DFT results

formula; case; functional; remark; result
bare Mo(110); "reaction MoOCl4 → MoOCl4* (between the inhibitors) at a full inhibitor layer of butanethiol (bound by BuSH → C4H9S* + ½ H2; 5.9 per nm²), 1.54 nm² cell"; r2SCAN+rVV10; "not checked against measurements; the inhibitors move aside, over an unknown barrier"; reaction energy (from the separated reactants to the adsorbed products) -2.21 eV
reaction CHC(CF3)O* + O* → CC(CF3)O* + OH* on the Ru(0001) surface; -; optB88-vdW//rev-vdW-DF2; not checked against measurements; reaction energy (each species adsorbed separately) 0.58 eV